First-principles data

Fe7Ni2 [P-3m1], (01-12) surface / r2SCAN / WF 4.40 eV
layered perovskite distrontium ruthenate(0 0 1) surface / r2SCAN / WF 2.39 eV